DFT results

When Zr2Ga2Al (P4/mbm, tetragonal) is calculated with r²SCAN, the average volume per atom is 18.3 A^3/atom.
When CaMgAg4 (P6/mmm) is calculated with r²SCAN, the average QTAIM charge of Ca is 1.42 e, the average QTAIM charge of Mg is 1.50 e and the average QTAIM charge of Ag is -0.73 e.
We ran r²SCAN on Ti4InPN2 (P-6m2, hexagonal) and found that its bulk resistivity times mean free path along the axis where the product is largest is 23.8 ×10⁻¹⁶ Ω m².
We ran r²SCAN on La4Rh7Sb6 (Im-3m, cubic) and found that its La 5d PDOS at E_F (states/eV/La atom) is 0.47, its La 4f PDOS at E_F (states/eV/La atom) is 0.035, its Rh 4d PDOS at E_F (states/eV/Rh atom) is 0.77, its Sb 5s PDOS at E_F (states/eV/Sb atom) is 0.044 and its Sb 5p PDOS at E_F (states/eV/Sb atom) is 0.32.